Formula, Space group, Method, λ at the reflectance dip [nm], dip reflectance [%]
orthorhombic TiPd₂Pt, Cmcm, r2SCAN, 500, 61
cubic MgPdAgAu, F4̄3m, r2SCAN, 410, 46